Simulation summary

- SnY2BaOS in P4/nmm: r²SCAN+rVV10 incompressibility 68 GPa
- HfAg2O3 in P31m: r2SCAN incompressibility 79 GPa
- Bi4GeS8 in F-43m: r2SCAN incompressibility 38 GPa
- ScHgIO6 in P312: r²SCAN+rVV10 incompressibility 116 GPa
- HfGa7In9MnCu18O36 in P3m1: r2SCAN incompressibility 148 GPa
- Sc3As2S in Immm: r2SCAN incompressibility 95 GPa
- AlSr3NaAs2Se2 in P2/m: r²SCAN+rVV10 incompressibility 46 GPa
- CoFeAs in F-43m: r2SCAN incompressibility 167 GPa